Simulation summary

MnV4PtC2 (Immm) by MACE-MPA-0 (machine-learned potential) (remark: doubtful: the cell and its end members may not have kept one structure) -> V5PtC2–Mn5PtC2 mixing energy (Immm endmembers as reference) -1.681 meV/atom